TM gives Se-site Sb (Sb(Se)) (site 1 of 5) in HfSSe (P1, No. 1) (on 1 of 10 sublattice sites) (remark: doubtful: it includes the strain energy of another functional's geometry) a substitutional energy of 2.59 eV. DFT (PBEsol) gives Fe substituting for Co in TiCoSi (P-62m) (1 in 9) a substitutional energy of 0.19 eV. DFT (LDA) gives Rh-site Au (Au(Rh)) in Sr5RhAg2 (P-1, No. 2) (on 1 of 4 sublattice sites) (remark: doubtful: it includes the strain energy of another functional's geometry) a substitutional energy of -1.20 eV. r2SCAN+D3(BJ) predicts that Pt-site Bi (Bi(Pt)) (site 2 of 2) in HfPt3S8 (C2/m, No. 12) (on 1 of 9 sublattice sites) has a substitutional energy of 1.16 eV. rVV10 predicts that Hg-site Co (Co(Hg)) in montroydite (mercury monoxide) (on 1 of 16 sublattice sites) has a substitutional energy of -0.16 eV. hybrid DFT (HSE06) gives Ca-site Hf (Hf(Ca)) in CaMg2Au2 (I4/mmm, No. 139) (on 1 of 5 sublattice sites) a substitutional energy of 1.78 eV. DFT (r2SCAN) gives B-site C (C(B)) in BaAg2BSe4 (I-42m, No. 121) (on 1 of 4 sublattice sites) a substitutional energy of 2.46 eV. hybrid DFT (HSE06) gives In-site Mg (Mg(In)) in Ta3In (Pm-3n, No. 223) (on 1 of 8 sublattice sites) a substitutional energy of 1.07 eV. MACE-MPA-0 (machine-learned potential) gives H substituting for O (site 5 of 5) in BaTiO3 (C2221) (1 in 18) a substitutional energy of 4.10 eV. r2SCAN+rVV10 gives Sn substituting for Pb in PbClBr (Pnma) (1 in 8) a substitutional energy of 0.77 eV. PET-OMAD-S (machine-learned potential) predicts that Se-site P (P(Se)) (site 4 of 6) in Cu3GaAl2Se6 (C2, No. 5) (on 1 of 12 sublattice sites) has a substitutional energy of 0.73 eV. optB86b-vdW predicts that Pt-site Sn (Sn(Pt)) (11-fold site) in diplatinum silicide (P31m, No. 157) (on 1 of 18 sublattice sites) (remark: doubtful: it includes the strain energy of another functional's geometry) has a substitutional energy of 1.59 eV. SevenNet-l3i5 (machine-learned potential) gives Ag substituting for Cu in Ca2AuCu (P4/mmm) (1 in 8) a substitutional energy of -0.48 eV. DFT (r2SCAN) predicts that Cu-site Ag (Ag(Cu)) in HfCu4Al (F-43m, No. 216) (on 1 of 16 sublattice sites) has a substitutional energy of 0.86 eV. PET-MAD-S 1.6 (machine-learned potential) predicts that Sn substituting for Ga in GaBPAs (R3m) (under -1.2% of biaxial strain in the (0001) plane (on the ordered crystal's own axes), 1 in 7) has a substitutional energy of 1.49 eV. DFT (r2SCAN) predicts that In-site Ga (Ga(In)) (next to 8 In and 4 Sn) in In3Sn4 (I4/mmm, No. 139) (on 1 of 15 sublattice sites) (remark: doubtful: it includes the strain energy of another functional's geometry) has a substitutional energy of 0.25 eV.